First-principles data

Calculations on Ca2RhAl (space group R3m) with PET-OMAD-S (machine-learned potential) yield a lowest zone-center optical phonon frequency (negative if imaginary) of 116.5 cm-1.

With HSE06, we obtain for a (110) slab of TlInF3 (space group C2/m) (8.4 Å slab) (remark: doubtful: it includes the strain energy of another functional's geometry) an E_surf of 0.14 J/m².

With HSE06, we obtain for a magnesium-on-silver substitution (site 2 of 3) in Ag5Cu4 (space group C2/m) (1 in every 20 substituted) (remark: doubtful: it includes the strain energy of another functional's geometry) a ΔE_sub of -0.57 eV.

Calculations on a (11-20) slab of SrLaTeSe (space group R3m) (8.8 Å slab) with r²SCAN yield a density of states within about 0.2 eV of the Fermi energy of 0.556 states/eV per atom.